Calculations on Ge$_{5}$C$_{3}$ [I-42m, #121] with PET-OMAD-S+D3(BJ) (machine-learned potential) yield a shear modulus (VRH average) of 101.6 GPa, a Hill-averaged Young's modulus of 246.4 GPa, an elastic modulus C$_{11}$ of 241.7 GPa, an elastic modulus C$_{12}$ of 86.00 GPa, an elastic modulus C$_{13}$ of 97.87 GPa and an elastic modulus C$_{33}$ of 237.7 GPa.
With Stillinger-Weber (force field), we obtain for HgZnSeTe [P3m1, #156] a shear modulus (VRH average) of 19.14 GPa, a Hill-averaged Young's modulus of 51.25 GPa, an elastic modulus C$_{11}$ of 76.57 GPa, an elastic modulus C$_{12}$ of 40.51 GPa, an elastic modulus C$_{13}$ of 38.93 GPa and an elastic modulus C$_{33}$ of 88.35 GPa.
With PET-OMat-S (machine-learned potential), we obtain for ZrSiP2 [Pm] a shear modulus (VRH average) of 70.69 GPa, a Hill-averaged Young's modulus of 173.8 GPa and a Poisson's ratio ν$_{H}$ in the Hill approximation of 0.229.
Calculations on Ta$_{5}$WMo$_{6}$ [Immm, #71] with EAM (force field) yield a shear modulus (VRH average) of 95.31 GPa, a Hill-averaged Young's modulus of 251.2 GPa, a Poisson's ratio ν$_{H}$ in the Hill approximation of 0.318, a polycrystalline longitudinal elastic wave velocity v$_{l}$ of 5.070 km s⁻¹, a transverse sound velocity v$_{t}$ of the polycrystalline aggregate of 2.619 km s⁻¹ and a Debye temperature from elastic wave velocities of 342.4 K.
Calculations on K$_{2}$CuSb [Cmcm, #63] with PBEsol yield a shear modulus (VRH average) of 8.96 GPa, a Hill-averaged Young's modulus of 23.31 GPa, a Poisson's ratio ν$_{H}$ in the Hill approximation of 0.301, a polycrystalline longitudinal elastic wave velocity v$_{l}$ of 3.011 km s⁻¹, a transverse sound velocity v$_{t}$ of the polycrystalline aggregate of 1.606 km s⁻¹ and a Debye temperature from elastic wave velocities of 169.2 K.
With SevenNet-0 (machine-learned potential), we obtain for TaRuCoGa [F-43m, #216] a shear modulus (VRH average) of 30.96 GPa, a Hill-averaged Young's modulus of 88.61 GPa, an elastic modulus C$_{11}$ of 231.0 GPa, an elastic modulus C$_{12}$ of 205.1 GPa, an elastic modulus C$_{44}$ of 54.73 GPa and a Poisson's ratio ν$_{H}$ in the Hill approximation of 0.431.
Calculations on RuFeCoGa [F-43m] with PET-OMat-S (machine-learned potential) yield a shear modulus (VRH average) of 82.51 GPa, a Hill-averaged Young's modulus of 215.5 GPa, an elastic modulus C$_{11}$ of 250.4 GPa, an elastic modulus C$_{12}$ of 152.3 GPa, an elastic modulus C$_{44}$ of 116.9 GPa and a Poisson's ratio ν$_{H}$ in the Hill approximation of 0.306.
Calculations on La3Y3P2As4 [C2] with PET-OMat-S (machine-learned potential) yield a shear modulus (VRH average) of 42.24 GPa, a Hill-averaged Young's modulus of 105.6 GPa, a highest zone-center phonon frequency of the computed cell of 252.1 cm^-1, an energy of mixing ΔE$_{mix}$ (reference states: La$_{3}$PAs$_{2}$ and Y$_{3}$PAs$_{2}$, both in space group Immm) of 18.99 meV per atom, a Poisson's ratio ν$_{H}$ in the Hill approximation of 0.249 and a polycrystalline longitudinal elastic wave velocity v$_{l}$ of 4.819 km s⁻¹.
Calculations on PtPd4Ag4 [I4/mmm] with EAM (force field) yield a shear modulus (VRH average) of 42.37 GPa, a Hill-averaged Young's modulus of 116.1 GPa, an elastic modulus C$_{11}$ of 207.3 GPa, an elastic modulus C$_{12}$ of 94.59 GPa, an elastic modulus C$_{13}$ of 136.8 GPa and an elastic modulus C$_{33}$ of 193.6 GPa.
With PET-OMat-S (machine-learned potential), we obtain for Ag4Au2Cu [Immm] a shear modulus (VRH average) of 19.91 GPa, a Hill-averaged Young's modulus of 56.17 GPa, a highest zone-center phonon frequency of the computed cell of 167.4 cm^-1, a Poisson's ratio ν$_{H}$ in the Hill approximation of 0.411, a polycrystalline longitudinal elastic wave velocity v$_{l}$ of 3.259 km s⁻¹ and a transverse sound velocity v$_{t}$ of the polycrystalline aggregate of 1.268 km s⁻¹.
Calculations on Mg6LaCu2 [P4/mmm] with PBEsol yield a shear modulus (VRH average) of 18.62 GPa, a Hill-averaged Young's modulus of 49.50 GPa, an elastic modulus C$_{11}$ of 61.79 GPa, an elastic modulus C$_{12}$ of 37.36 GPa, an elastic modulus C$_{13}$ of 43.88 GPa and an elastic modulus C$_{33}$ of 60.43 GPa.
With EAM (force field), we obtain for Pt9Ag2Au4 [P-1] a shear modulus (VRH average) of 42.82 GPa, a Hill-averaged Young's modulus of 120.3 GPa, a highest zone-center phonon frequency of the computed cell of 171.8 cm^-1, an energy of mixing ΔE$_{mix}$ (reference states: Pt$_{3}$Au$_{2}$ and Pt$_{3}$Ag$_{2}$, both in space group R-3m) of -8.255 meV per atom, a Poisson's ratio ν$_{H}$ in the Hill approximation of 0.404 and a polycrystalline longitudinal elastic wave velocity v$_{l}$ of 3.691 km s⁻¹.
With PET-OMat-S (machine-learned potential), we obtain for Sc$_{8}$MnFeAl$_{6}$ [I4/mmm, #139] a shear modulus (VRH average) of 44.73 GPa, a Hill-averaged Young's modulus of 113.6 GPa, a highest zone-center phonon frequency of the computed cell of 325.0 cm^-1, an energy of mixing ΔE$_{mix}$ (reference states: Sc$_{4}$FeAl$_{3}$ and Sc$_{4}$MnAl$_{3}$, both in space group P4/mmm) of 3.000 meV per atom, a Poisson's ratio ν$_{H}$ in the Hill approximation of 0.270 and a polycrystalline longitudinal elastic wave velocity v$_{l}$ of 6.310 km s⁻¹.
Calculations on Cs2TaCl4I2 [I4/mmm] with PBEsol yield a shear modulus (VRH average) of 6.29 GPa, a Hill-averaged Young's modulus of 15.84 GPa, an elastic modulus C$_{11}$ of 22.85 GPa, an elastic modulus C$_{12}$ of 6.06 GPa, an elastic modulus C$_{13}$ of 7.34 GPa and an elastic modulus C$_{33}$ of 13.77 GPa.
Calculations on Ag$_{2}$SiS$_{3}$ [Cmc2$_{1}$, #36] with PET-OMAD-S (machine-learned potential) yield a shear modulus (VRH average) of 16.78 GPa, a Hill-averaged Young's modulus of 46.18 GPa, a highest zone-center phonon frequency of the computed cell of 556.5 cm^-1, a Poisson's ratio ν$_{H}$ in the Hill approximation of 0.376, a polycrystalline longitudinal elastic wave velocity v$_{l}$ of 4.293 km s⁻¹ and a transverse sound velocity v$_{t}$ of the polycrystalline aggregate of 1.914 km s⁻¹.
With PBEsol, we obtain for ilmenite cadmium metastannate a shear modulus (VRH average) of 45.44 GPa, a Hill-averaged Young's modulus of 123.4 GPa, an elastic modulus C$_{11}$ of 259.7 GPa, an elastic modulus C$_{12}$ of 138.2 GPa, an elastic modulus C$_{13}$ of 95.35 GPa and an elastic modulus C$_{33}$ of 171.7 GPa.